At the SCAN level, ZnCdAl [P4mm] (-3% uniaxial strain along [110], other dimensions held) shows a N(E) within ~0.2 eV of E<sub>F</sub> of 0.247 states/eV per atom and a mean Fermi velocity ⟨v<sub>F</sub>⟩ of 10.88 10⁵ m/s.
At the WC level, Sn<sub>2</sub>Cu<sub>3</sub>Ag<sub>3</sub> [P-6m2, #187] shows a N(E) within ~0.2 eV of E<sub>F</sub> of 0.268 states/eV per atom.
According to RPBE, GaNi<sub>6</sub>Si<sub>2</sub> [P-62m, #189] has a N(E) within ~0.2 eV of E<sub>F</sub> of 0.565 states/eV per atom.
At the PBE+D3(BJ) level, ReTiSe<sub>4</sub> [P-6m2, #187] (in the unit cell of WReSe<sub>4</sub>) shows a N(E) within ~0.2 eV of E<sub>F</sub> of 0.777 states/eV per atom and a spin polarization ratio near the Fermi energy of 12.02 %.
According to PBE, TiLaO<sub>3</sub> [R-3c, #167] (under 2 GPa) has a N(E) within ~0.2 eV of E<sub>F</sub> of 0.462 states/eV per atom.
According to PBE, NbTaCN [R3m, #160] has a N(E) within ~0.2 eV of E<sub>F</sub> of 0.283 states/eV per atom and a mean Fermi velocity ⟨v<sub>F</sub>⟩ of 7.966 10⁵ m/s.
At the BLYP level, Heusler AlFe<sub>2</sub>V shows a N(E) within ~0.2 eV of E<sub>F</sub> of 0.075 states/eV per atom.
At the PBE level, Co<sub>6</sub>NbTa [P4/mmm, #123] (ε<sub>biax</sub> = +1.6% in the (001) plane, all other strains zero) shows a N(E) within ~0.2 eV of E<sub>F</sub> of 1.020 states/eV per atom.
According to PW91, Zr3TaC4 [Pm-3m] has a N(E) within ~0.2 eV of E<sub>F</sub> of 0.204 states/eV per atom.
At the PBEsol level, BSi2N [Pmm2] shows a N(E) within ~0.2 eV of E<sub>F</sub> of 0.178 states/eV per atom and a mean Fermi velocity ⟨v<sub>F</sub>⟩ of 8.165 10⁵ m/s.
According to PBEsol, GeC [P-6m2, #187] (remark: doubtful) has a N(E) within ~0.2 eV of E<sub>F</sub> of 0.384 states/eV per atom.
At the PBE level, CoAl<sub>2</sub>Ru [Fm-3m, #225] (under 15 GPa) shows a N(E) within ~0.2 eV of E<sub>F</sub> of 0.468 states/eV per atom and a mean Fermi velocity ⟨v<sub>F</sub>⟩ of 5.027 10⁵ m/s.
At the BLYP level, NbTiSi<sub>4</sub> [Amm2, #38] shows a N(E) within ~0.2 eV of E<sub>F</sub> of 0.406 states/eV per atom.
According to LDA, SrFe2HfO6 [R32] has a N(E) within ~0.2 eV of E<sub>F</sub> of 0.610 states/eV per atom, a spin polarization ratio near the Fermi energy of -40.04 % and a max. atomic spin moment m<sub>s</sub> of 2.974 μB.
At the PBE level, Sn<sub>8</sub>AuCu [C222, #21] (remark: doubtful) shows a N(E) within ~0.2 eV of E<sub>F</sub> of 0.487 states/eV per atom.
At the PBE level, TiN (under uniaxial strain of +0.5% in the [111] direction) shows a N(E) within ~0.2 eV of E<sub>F</sub> of 0.427 states/eV per atom, a mean Fermi velocity ⟨v<sub>F</sub>⟩ of 6.970 10⁵ m/s, a ΔE vs. the undeformed cell of 0.274 meV atom⁻¹ and a uniaxial normal stress (compression negative) of 1.976 GPa.
At the WC level, Ni<sub>6</sub>Ge<sub>2</sub>P [P-62m, #189] (-1% equibiaxial strain in (0001)) shows a N(E) within ~0.2 eV of E<sub>F</sub> of 0.232 states/eV per atom.
According to r2SCAN, AlCo<sub>2</sub>CuO<sub>4</sub> [C2/m, #12] has a N(E) within ~0.2 eV of E<sub>F</sub> of 0.231 states/eV per atom.
At the PBE level, CoPdO<sub>2</sub> delafossite (under uniaxial strain of +2.4% in the [11-20] direction) (remark: doubtful) shows a N(E) within ~0.2 eV of E<sub>F</sub> of 0.210 states/eV per atom.
According to r2SCAN+rVV10, AlGa<sub>3</sub>Ni<sub>2</sub>La<sub>2</sub> [Amm2, #38] (-3% equibiaxial strain in (010)) has a N(E) within ~0.2 eV of E<sub>F</sub> of 0.613 states/eV per atom, a ΔE vs. the undeformed cell of 24.76 meV atom⁻¹ and an avg. in-plane stress (+ = tension) of -6.894 GPa.
According to WC, InCuAgPt [Pmmm, #47] has a N(E) within ~0.2 eV of E<sub>F</sub> of 0.386 states/eV per atom and a mean Fermi velocity ⟨v<sub>F</sub>⟩ of 7.528 10⁵ m/s.
At the r2SCAN+rVV10 level, Ni<sub>2</sub>SeS [P-6m2, #187] (under uniaxial strain of +3% in the [1-100] direction) shows a N(E) within ~0.2 eV of E<sub>F</sub> of 0.616 states/eV per atom and a mean Fermi velocity ⟨v<sub>F</sub>⟩ of 3.633 10⁵ m/s.
At the PBEsol level, InHf<sub>2</sub>S<sub>3</sub> [P-3m1, #164] shows a N(E) within ~0.2 eV of E<sub>F</sub> of 0.452 states/eV per atom.
At the PBEsol level, ZnNi<sub>4</sub>O<sub>5</sub> [Immm, #71] (ε<sub>biax</sub> = -2.25% in the (001) plane, all other strains zero) (remark: doubtful) shows a N(E) within ~0.2 eV of E<sub>F</sub> of 0.391 states/eV per atom, a spin polarization ratio near the Fermi energy of -2.76 %, a max. atomic spin moment m<sub>s</sub> of 1.334 μB, a ΔE vs. the undeformed cell of -15.59 meV atom⁻¹ and an avg. in-plane stress (+ = tension) of -12.48 GPa.
At the r2SCAN level, AlCuAgPt [Pmmm, #47] shows a N(E) within ~0.2 eV of E<sub>F</sub> of 0.356 states/eV per atom and a mean Fermi velocity ⟨v<sub>F</sub>⟩ of 7.478 10⁵ m/s.
According to LDA, VNb<sub>2</sub>Ta<sub>2</sub>N<sub>5</sub> [Imm2, #44] (under 6 GPa) has a N(E) within ~0.2 eV of E<sub>F</sub> of 0.431 states/eV per atom.
According to r2SCAN, In<sub>2</sub>AuNi<sub>2</sub> [P3m1, #156] has a N(E) within ~0.2 eV of E<sub>F</sub> of 0.493 states/eV per atom.
At the LDA level, a sheet of SrSiCS (remark: doubtful) shows a N(E) within ~0.2 eV of E<sub>F</sub> of 0.452 states/eV per atom.
According to PBEsol, WTa<sub>3</sub>C<sub>2</sub>N<sub>2</sub> [Cm, #8] (-1.2% equibiaxial strain in (100)) has a N(E) within ~0.2 eV of E<sub>F</sub> of 0.355 states/eV per atom, a ΔE vs. the undeformed cell of 8.018 meV atom⁻¹ and an avg. in-plane stress (+ = tension) of -10.42 GPa.
According to rSCAN, Ba2FeNbO6 [Amm2] has a N(E) within ~0.2 eV of E<sub>F</sub> of 0.140 states/eV per atom, a spin polarization ratio near the Fermi energy of -65.72 % and a max. atomic spin moment m<sub>s</sub> of 3.977 μB.
At the PBE level, AlFeLa<sub>2</sub>O<sub>6</sub> [P4/mmm, #123] shows a N(E) within ~0.2 eV of E<sub>F</sub> of 0.254 states/eV per atom and a spin polarization ratio near the Fermi energy of -56.15 %.
According to r2SCAN+D3(BJ), PbCu<sub>3</sub> [P-6m2, #187] has a N(E) within ~0.2 eV of E<sub>F</sub> of 0.388 states/eV per atom.